the aqueous cleavage of the Ge-Ge bond of Ge(OH)2F-GeH3 (a cluster model of germanium) by HF2⁻, 3 further explicit waters, etchant at 1 mol/L, associative path | r2SCAN-D4/SMD//B3LYP-D4 (remark: this method missed its lab check; in ωB97M-V/SMD it lies below a neighboring minimum, so is no barrier from that side) | Gibbs energy of the fourth transition state relative to the separated reactants (H transfer, 25 °C): 98.4 kJ/mol
aqueous cleavage of the Ti-N bond of Ti(NH2)3-NHTi(NH2)3 (a cluster model of a nitrogen-rich nitride of Ti) by H2O2 (keeping its O-O bond), 3 added explicit waters, c(etchant) = 1 mol/L, via initial addition of the new group to the metal | ωB97M-V/SMD//B3LYP-D4 (remark: this method missed its lab check; includes the metal's uptake of water; the metal may hold too few waters; forms with a further bridge, which can be much lower, were left out) | Gibbs energy of the fourth transition state relative to the separated reactants (Ti-N breaks, 25 °C): -437.8 kJ/mol
aqueous-phase Si–N bond scission by F⁻/NH4⁺ in the SiN_x model cluster Si(OH)F2-NHSiH3, with 3 extra water molecules treated explicitly, 1 mol L⁻¹ preassembled etchant, via an associative pathway | PBE0-D3(BJ)/SMD//B3LYP-D4 (remark: this method missed its lab check) | Gibbs energy of the fourth transition state relative to the separated reactants (Si-N breaks, 25 °C): 18.7 kJ/mol | Gibbs energy of the product complex relative to the separated reactants (25 °C): -26.2 kJ/mol
breaking of the Si-N bond of the SiN_x model cluster Si(NH2)2F-NHSiH3 by the H3PO4/H3O⁺ pair in water, with 3 extra water molecules treated explicitly, 1 mol L⁻¹ preassembled etchant, via an associative pathway | ωB97M-V/C-PCM//B3LYP-D4 (remark: this method missed its lab check) | Gibbs energy of the fourth transition state relative to the separated reactants (H transfer, 25 °C): -73.1 kJ/mol | Gibbs energy of the fourth intermediate relative to the separated reactants (adduct, 25 °C): -100.3 kJ/mol | Gibbs energy of the sixth transition state relative to the separated reactants (Si-N breaks, 25 °C): -80.5 kJ/mol | Gibbs energy of the product complex relative to the separated reactants (25 °C): -111.6 kJ/mol